Computed values

- RuS₂ (Pnnm), temperature: 600, bands: hse06, doping: 21: r2SCAN's bands fitted to HSE06's (with spin-orbit coupling) band gap of the bands used, in HSE06 with spin-orbit coupling, negative for an overlap 1.67 eV
- NbNS (R3̄m): hybrid DFT (HSE06) volume 17 Å³/atom
- Ge₆W₈Mo₃As₆Te₆Se₂S₁₄ (P3), temperature: 300, mass of: Se, mass: 32.1: Boltzmann equation in r2SCAN+rVV10, with Se's mass set to 32.1 mean lattice thermal conductivity at 300 K by the Boltzmann equation in r2SCAN, with one element's mass changed 29.59 W/(m K), mean lattice thermal conductivity with one isotope of each element at 300 K by the Boltzmann equation in r2SCAN, with one element's mass changed 36.71 W/(m K), mean width of the phonons, as a share of their frequency, at 300 K by the Boltzmann equation in r2SCAN, with one element's mass changed 0.31 %, share of the lattice thermal conductivity that is tunnelling between modes at 300 K by the Boltzmann equation in r2SCAN, with one element's mass changed 2.47 %, share of the heat-carrying phonons' scattering that is by four-phonon collisions at 300 K by the Boltzmann equation in r2SCAN, with one element's mass changed 5.9 %, free path beyond which half of the heat is carried at 300 K by the Boltzmann equation in r2SCAN, with one element's mass changed 213.2 nm
- CdGa₂SnP₄ (I4̄), temperature: 300: r2SCAN+rVV10 lattice thermal conductivity along c at 300 K by the Boltzmann equation in r2SCAN 24.02 W/(m K)
- In₅GaSn (Pbcm): DFT (r2SCAN) ratio of the second-greatest to the greatest of the three principal plasma energies 0.85, share of sunlight that a flat surface absorbs 12 %, transmittance of daylight through a film 10 nm thick 13 %, plasmonic quality −ε1/ε2 at 633 nm 1.94, reflectance at 633 nm 87 %, contrast of the reflectance between polarisations at 633 nm 2 points
- SmMoO₃ (R3̄): r2SCAN+U free path beyond which half of the heat is carried at 300 K by the Boltzmann equation in r2SCAN+U 61.1 nm, share of the heat-carrying phonons' scattering that is by four-phonon collisions at 300 K by the Boltzmann equation in r2SCAN+U 4.0 %
- RhGeTe (Pbca): strained cells' levels (r2SCAN, without spin-orbit coupling) electrons' deformation potential 1.8 eV
- Nb3Ag (P4/mmm), (001) surface: r2SCAN+rVV10 surface energy 1.9 J/m2
- BaY₂ReIrH₁₂ (R3m): DFT (r2SCAN) magnetic moment 0.0 μB/atom
- KPb₄LaSe₆ (I4₁/amd): r2SCAN+rVV10 formation energy -1.1 eV/atom
- CaAl₂Ge₂ (Pnma): DFT (r2SCAN) density 3.65 g/cm³, energy above competing phases 103 meV/atom, cohesive energy 3.78 eV/atom, states at Fermi level 0.05 per eV per atom
- Zr3TaO3NS4 (P21): DFT (r2SCAN) density 5.84 g/cm³, energy above competing phases 41 meV/atom, cohesive energy 6.55 eV/atom